First-principles data

At the harmonic transition-state theory on RPBE//rev-vdW-DF2 level, the reaction SiHCl3* → SiCl3* + H* on Si-terminated MnP-type RhSi(011) (axes b < a < c) precovered with 3.8 PF3 per nm² (cell cross-section 1.58 nm^2) (remark: may be too fast, as any rise to the separated fragments isn't counted) shows a log10 of the reactive sticking probability at 300 °C, assuming no blocking by the layer of -17.5.
According to harmonic transition-state theory on r2SCAN+rVV10//rev-vdW-DF2, the reaction MoH2Cp2* → MoH2(cyclo[CCHCHCHCH])(Cp)* + H* on Mo(110) precovered with 10.3 CO per nm² (1.75 nm² cell) (remark: the same calculation in rev-vdW-DF2 missed its lab check on clean surfaces' barriers; the barrier may be far too high, as the path may not begin at the reactant's lowest pose; any barrier to entering the layer is left out; may be too fast, as any rise to the separated fragments isn't counted) has a log10 of the reactive sticking probability at 300 °C, assuming no blocking by the layer of 0.0.
At the harmonic transition-state theory on rev-vdW-DF2 level, the reaction CH3CH(CH3)OH* → CH3CH(CH2)OH* + H* on Ir(111) precovered with 1.9 hfac per nm² (1.61 nm² cell, hfac: hexafluoroacetylacetonate) (remark: this method missed its lab check on clean surfaces' barriers; any barrier to entering the layer is left out; may be too fast, as any rise to the separated fragments isn't counted) shows a log10 of the reactive sticking probability at 300 °C, assuming no blocking by the layer of -1.5.
At the harmonic transition-state theory on r2SCAN+rVV10//rev-vdW-DF2 level, the splitting of surface-bound SiCl4 into adsorbed SiCl3 and one chlorine adatom on the silicon-terminated (110) face of Mo3Si precovered with 16.3 oxygen atoms per square nanometer (cell cross-section 1.35 nm^2) (remark: the same calculation in rev-vdW-DF2 missed its lab check on clean surfaces' barriers; the barrier may be too high, as the path starts above the reactants' lowest state; the surface itself rearranges; counts from the reactant's rearranged layer; the top may be too high, as its layer is in a higher form than the reactant's; the search may have missed a lower arrangement of the layer; may include a further rebuilding of the surface; the barrier may be too low, as DFT didn't follow the whole path; a lower path may have been missed; may be too fast, as any rise to the separated fragments isn't counted) shows a log10 of the reactive sticking probability at 300 °C, assuming no blocking by the layer of -12.8.
According to harmonic transition-state theory on RPBE//rev-vdW-DF2, the decomposition of surface-bound HCOOH to surface-bound HCOO and H on Ru(0001) with 4.9 coadsorbed C2H5 per nm² (cell cross-section 1.02 nm^2) (remark: the layer has a lower arrangement that the search missed; the search may have missed a lower arrangement of the layer; any barrier to entering the layer is left out) has a log10 of the reactive sticking probability at 300 °C, assuming no blocking by the layer of -10.4.
According to harmonic transition-state theory on optB88-vdW//rev-vdW-DF2, RhCl(CO)2* → Rh(CO)2* + Cl* on Rh(211) precovered with 11.2 H/nm² (cell cross-section 1.07 nm^2) (remark: the same calculation in rev-vdW-DF2 missed its lab check on clean surfaces' barriers; the barrier may be too high, as the path starts above the reactants' lowest state; any barrier to entering the layer is left out; may be too fast, as any rise to the separated fragments isn't counted) has a log10 of the reactive sticking probability at 300 °C, assuming no blocking by the layer of 0.0.
At the harmonic transition-state theory on optB88-vdW//rev-vdW-DF2 level, Si2H6* → SiH3SiH2* + H* on Ru/Si-terminated CsCl-type RuSi(110) with 7.2 Cl/nm² preadsorbed (cell cross-section 0.97 nm^2) (remark: the same calculation in rev-vdW-DF2 missed its lab check on clean surfaces' barriers; the surface itself rearranges; the layer rearranges into a higher form than its reference, and a lower one may exist; any barrier to entering the layer is left out) shows a log10 of the reactive sticking probability at 300 °C, assuming no blocking by the layer of 0.0.
According to harmonic transition-state theory on rev-vdW-DF2, the reaction Mo(PF3)6* → Mo(PF3)5* + PF3* on Si-terminated tetragonal MoSi2(112) (remark: this method missed its lab check on barriers) has a log10 of the reactive sticking coefficient at 300 °C of -12.3.
According to harmonic transition-state theory on r2SCAN+rVV10//rev-vdW-DF2, the reaction SiH3N(CH3)2* → N(CH3)2* + SiH3* on the Ni/Si termination of NiSi(111) precovered by acac at 1.9 per nm² (1.54 nm² cell, acac: acetylacetonate) (remark: the same calculation in rev-vdW-DF2 missed its lab check on clean surfaces' barriers; no saddle, and the path may rise further; may be too fast, as any rise to the separated fragments isn't counted) has a log10 of the reactive sticking probability at 300 °C, assuming no blocking by the layer of -6.6.
According to harmonic transition-state theory on RPBE//rev-vdW-DF2, the elementary step SiH3Cl* → SiH3* + Cl* on TaSi2(10-12) (Si termination) with CH3 pre-adsorbed at 7.9 per nm² (cell cross-section 1.53 nm^2) (remark: the layer has a lower arrangement that the search missed; the barrier may be far too high, as the path may not begin at the reactant's lowest pose; the saddle has no imaginary mode on a rigid slab; the surface itself rearranges; further bonds break past the saddle) has a log10 of the reactive sticking probability at 300 °C, assuming no blocking by the layer of -21.7.
According to harmonic transition-state theory on optB88-vdW//rev-vdW-DF2, AlI3* → AlI2* + I* on Al/Ni-terminated NiAl(110) with 8.5 preadsorbed CO per nm² (cell cross-section 0.94 nm^2) (remark: the same calculation in rev-vdW-DF2 missed its lab check on clean surfaces' barriers; any barrier to entering the layer is left out; may be too fast, as any rise to the separated fragments isn't counted) has a log10 of the reactive sticking probability at 300 °C, assuming no blocking by the layer of -5.6.
According to harmonic transition-state theory on optB88-vdW//rev-vdW-DF2, the reaction Co(iPr-amd)2* → Co(CH3CH(CH2)NC(CH3)NCH(CH3)CH3)(iPr-amd)* + H* on Co/Si-terminated CoSi(100) precovered with 0.6 iPr-amd per nm² (1.56 nm² cell, iPr-amd: N,N'-diisopropylacetamidinate) (remark: the same calculation in rev-vdW-DF2 missed its lab check on clean surfaces' barriers; the barrier may be far too high, as the path may not begin at the reactant's lowest pose; may be too fast, as any rise to the separated fragments isn't counted) has a log10 of the reactive sticking probability at 300 °C, assuming no blocking by the layer of 0.0.
According to harmonic transition-state theory on optB88-vdW//rev-vdW-DF2, the reaction AlCpI2* → AlCpI* + I* on Al/Rh-terminated RhAl(110) (remark: the same calculation in rev-vdW-DF2 missed its lab check on barriers) has a log10 of the reactive sticking coefficient at 300 °C of 0.0.
At the harmonic transition-state theory on RPBE//rev-vdW-DF2 level, the dissociation of adsorbed TiCl4 into adsorbed TiCl3 and Cl on the Si-terminated C54-TiSi2(111) surface precovered with 8.8 CH3/nm² (cell cross-section 1.36 nm^2) (remark: the surface itself rearranges; may include a further rebuilding of the surface; may be too fast, as any rise to the separated fragments isn't counted) shows a log10 of the reactive sticking probability at 300 °C, assuming no blocking by the layer of -26.3.
At the harmonic transition-state theory on RPBE//rev-vdW-DF2 level, the reaction Ni(CH2CHCH2)2* → Ni(CH2CHCH2)(CH2CHCH)* + H* on Ni-terminated δ-Ni2Si(100) (axes b < a < c) precovered with 2.9 N(CH3)2 per nm² (cell cross-section 1.05 nm^2) (remark: the layer rearranges into a higher form than its reference, and a lower one may exist; may be too fast, as any rise to the separated fragments isn't counted) shows a log10 of the reactive sticking probability at 300 °C, assuming no blocking by the layer of -21.2.
According to harmonic transition-state theory on optB88-vdW//rev-vdW-DF2, the elementary step SiH3Cl* → SiH3* + Cl* on the Si termination of tetragonal WSi2(112) at 16.9 nm⁻² F precoverage (cell cross-section 1.24 nm^2) (remark: the same calculation in rev-vdW-DF2 missed its lab check on clean surfaces' barriers; the layer has a lower arrangement that the search missed; the surface itself rearranges; the layer rearranges into a higher form than its reference, and a lower one may exist; may include a further rebuilding of the surface) has a log10 of the reactive sticking probability at 300 °C, assuming no blocking by the layer of -36.3.
At the harmonic transition-state theory on optB88-vdW//rev-vdW-DF2 level, the reaction CoCl2* → CoCl* + Cl* on Al/Co-terminated CoAl(110) precovered with 14.3 Al per nm² (0.91 nm² cell) (remark: the same calculation in rev-vdW-DF2 missed its lab check on clean surfaces' barriers) shows a log10 of the reactive sticking coefficient at 300 °C of 0.0.